DFT results

* CsBiO₂ (C2/c, no. 15): hybrid DFT (HSE06) calculated band gap 3.39 eV